| Crystal | Space group | Case | Theory | Result |
|---|---|---|---|---|
| Ti2W2Co2NiPt | Cmmm | - | DFT (r2SCAN) | density of states within about 0.4 eV of the Fermi level 0.893 states/eV per atom; energy of mixing from TiWCoPt and TiWCoNi in the Pmmm structure -0.297 meV/atom |
| Sc6Ge2PS3 | C2/m | - | optPBE-vdW | density of states within about 0.4 eV of the Fermi level 0.266 states/eV per atom |
| Ni4Cu3Zn | I4/mmm | In_Zn defect, 1 in 4 | HSEsol | density of states within about 0.4 eV of the Fermi level 0.327 states/eV per atom |
| Sc10Ga3Sb3 | P-62m | neutral Ga-on-Sb antisite, 32-atom cell | DFT-PBEsol | density of states within about 0.4 eV of the Fermi level 0.823 states/eV per atom |
| Ta2NbMo5 | I4/mmm | Hf substituting for Nb, 1 in 4 | DFT-PBEsol | density of states within about 0.4 eV of the Fermi level 0.600 states/eV per atom |
| BaPtSn3 | I4mm | Sb substituting for Sn (8-fold site), 1 in 15 | DFT (r2SCAN) | density of states within about 0.4 eV of the Fermi level 0.326 states/eV per atom |
| B11 TiAu | P4/nmm | Zr_Au defect, 6.25% Zr | PBEsol+SOC | density of states within about 0.4 eV of the Fermi level 0.726 states/eV per atom |
| La8FeGa2 | P-1 | - | DFT (r2SCAN) | density of states within about 0.4 eV of the Fermi level 0.907 states/eV per atom |